DFT results

r2SCAN+rVV10 gives the reaction SiH4(g) → SiH3* + H* (dissociative adsorption) at two neighbouring rebonded atoms at a step's foot (bare Ge and bare Ge) on otherwise H-terminated Si(001)-(2×1) with rebonded SB steps (in-plane supercell area 4.73 nm²) (remark: not checked against measurements) an E_ads before reaction (negative = bound) of -0.27 eV and an overall reaction energy, from the separated reactants to the product of -1.97 eV. HSE06-D3(BJ)//r2SCAN+rVV10 with a ωB97M-V cluster correction predicts that the reaction GeH3SiH3(g) + H* → SiH3* + GeH4(g) (exchange with a surface group; the molecule's Si atom gives one of its own H atoms to the leaving group, and takes the surface's) at a surface Si atom on H:Si(110) surface (A_cell = 1.25 nm²) (remark: not checked against measurements) has an adsorption energy E_ads of the reactant (negative = exothermic) of -0.32 eV, an overall reaction energy ΔE (isolated reactants → isolated products) of -0.11 eV, a reaction energy from isolated reactants to adsorbed products (before desorption) of -0.31 eV and a ΔE for desorption of the volatile product of 0.20 eV. r2SCAN+rVV10 predicts that the etch step (*O)SiF3 + PF3(g) → *OPF2 + SiF4(g) (PF3 breaking the last Si-O back bond; once the site has reacted with 2 HF) on amorphous SiO₂ with a surface OH density of 4.1 nm⁻² (four-coordinate Si site, Si-F = 1.56/1.57/1.57 Å and Si-O = 1.60 Å in the initial state, 1.60 Å bond dissociates, 1.45 nm² periodic cell) (remark: not checked against measurements; one patch of a glass that a learned potential made; one site of one small amorphous model; the surface is metastable, as it has a lower form) has an adsorption energy E_ads before reaction (negative = exothermic) of -0.39 eV, an overall reaction energy (isolated reactants to isolated products) of 0.41 eV, a ΔE_rxn (separated reactants → separated products, best site found) of 0.07 eV and a reaction energy from separated reactants to adsorbed products of 0.08 eV.